Simulation summary

| Formula | Space group | System | Functional | Remark | Result |
|---|---|---|---|---|---|
| tetragonal ZrHfSi2O8 | P-4m2 | - | DFT (PBEsol) | - | density 5.551 g/cm³; mean distance to the nearest neighbour 1.831 Å; lattice constant a 3.715 Å; lattice constant c 9.839 Å; mean distance from the Si site to its 6 nearest neighbours 1.835 Å |
| tetragonal BiPb | P4/mmm | (110) in-plane biaxial strain of -2% | SCAN | - | density of states within about 0.2 eV of the Fermi level 0.504 states/eV per atom; mean Fermi velocity 11.07 10⁵ m/s |
| rhombohedral GaInLu2O6 | R3 | - | SevenNet-l3i5 (machine-learned potential) | without LO-TO splitting | highest zone-center phonon frequency 604 cm-1 |
| rhombohedral HgMgSeTe | R3m | - | GW (G₀W₀@PBEsol) | - | calculated band gap 0.84 eV |